First-principles data

formula	space group	case	functional	result
Ag2In2SSe3	C2, #5	Sb dopant on a S site, 1 in 4	r2SCAN	lattice constant a 13.42 Å; lattice constant b 6.113 Å; lattice constant c 6.058 Å; mean distance from the doped site to its 4 nearest neighbours 2.737 Å; change in volume per atom 1.809 %
alpha-V2O5	Pmmn, #59	Sc dopant on a vanadium site, 1 in 8	r2SCAN	lattice constant a 3.503 Å; lattice constant b 12.08 Å; lattice constant c 4.334 Å; mean distance from the doped site to its 5 nearest neighbours 2.061 Å; change in volume per atom 2.790 %
La6ZnGa5	Immm, #71	-	PBEsol	lattice constant a 5.242 Å; lattice constant b 7.416 Å; lattice constant c 15.75 Å; density 6.764 g/cm³; mean distance to the nearest neighbour 3.201 Å; shortest distance between two atoms 3.183 Å
Ta3WTi2C6	P-1	-	r2SCAN	lattice constant a 3.115 Å; lattice constant b 5.377 Å; lattice constant c 8.236 Å
wurtzite-stannite Cu2CdSiSe4	-	Au dopant on a Cd site, 1 in 4	r2SCAN	lattice constant a 7.982 Å; lattice constant b 6.782 Å; lattice constant c 6.573 Å; mean distance from the doped site to its 4 nearest neighbours 2.607 Å; change in volume per atom -0.764 %
MgMnAu2	P4/mmm	-	PBEsol	lattice constant a 3.206 Å; lattice constant c 6.420 Å
Ta2Mo	P-3m1	-	r2SCAN	lattice constant a 4.614 Å; lattice constant c 5.566 Å
BaSrZnAl	R3m, #160	-	r2SCAN	lattice constant a 4.516 Å; lattice constant c 26.18 Å